{"formula": "α-cristobalite SiO2(101) with 4.9 Cl per nm²", "case": "etch step (*O)SiCl3 + HF(g) → *OH + SiCl3F(g) (HF breaking the last Si-O back bond; once the site has reacted with 2 HCl), 1.63 nm² cell", "xc": "HSE06-D3(BJ)//r2SCAN+rVV10 with a ωB97M-V cluster correction", "remark": "r2SCAN+rVV10 missed its lab check on barriers", "activation energy from the adsorbed state [eV]": 0.91, "E(TS) − E(separated reactants) [eV]": 0.66, "Ea,rev (from adsorbed products) [eV]": 1.03, "overall energy barrier (largest increase from any state to a subsequent one, including desorption) [eV]": 0.91}
{"formula": "Ge(100)-(2×1), with one H on each dimer atom", "case": "reaction Ge-H* + Zr(NMe2)4 → Ge-NMe2* + ZrH(NMe2)3 (ligand's swap with surface hydrogen), 1.28 nm² cell", "xc": "r2SCAN+rVV10", "remark": "not checked against measurements", "activation energy from the adsorbed state [eV]": 0.68, "apparent activation energy (TS relative to the separated reactants) [eV]": -0.02, "Ea,rev (from adsorbed products) [eV]": 0.33, "overall energy barrier including desorption (largest rise from any state to a later one) [eV]": 1.50}